## V_C close to the interface between nitrided SiO2 and the polar faces of 4H-SiC, 5.8 Å into the 4H-SiC from interface 2, the C face, (000-1), of 4H-SiC against nitrided SiO2, at a site bonded to 4 Si
HISS results
remark: one site in one model; the same calculation in HSE06 missed its lab check
defect level (+2/+1) above EV of 4H-SiC: 1.87 eV
defect level (+1/0) above EV of 4H-SiC: 2.00 eV
defect level (0/-2) above EV of 4H-SiC: 3.21 eV